First-principles data

amorphous SiO2 surface at a coverage of 4.1 Si-CH3 groups per nm², C atom (bonded to 3 H and C; one of 4 alike) of intact adsorbed Hf(OEt)4, adsorbed at a surface density of 0.34 × 10¹⁴ per cm² by r2SCAN ΔSCF on r2SCAN+rVV10 geometries (remark: not checked against measurements; one small patch, and a learned potential made the glass) => core-level C 1s binding-energy shift (relative to C bonded to 3 H and C in gaseous Hf(OEt)4) -0.96 eV, initial-state part of the C 1s shift (relative to C bonded to 3 H and C in gaseous Hf(OEt)4) -0.21 eV, final-state (screening) part of the C 1s shift (relative to C bonded to 3 H and C in gaseous Hf(OEt)4) -0.75 eV
monoclinic HfO2(001) after amination, with bridge-bonded NH2 at 3.8 nm⁻² and bridge-bonded OH at 3.8 nm⁻², C atom (bonded to H and 2 C) of intact adsorbed acetylacetone (enol), adsorbed at a surface density of 0.95 × 10¹⁴ per cm² by r2SCAN ΔSCF on r2SCAN+rVV10 geometries (remark: not checked against measurements; the surface is metastable, as it has a lower form; at best metastable, as a reacted form is lower) => core-level C 1s binding-energy shift (relative to C bonded to H and 2 C in gaseous Hacac) -0.26 eV, initial-state part of the C 1s shift (relative to C bonded to H and 2 C in gaseous Hacac) 0.82 eV, final-state (screening) part of the C 1s shift (relative to C bonded to H and 2 C in gaseous Hacac) -1.08 eV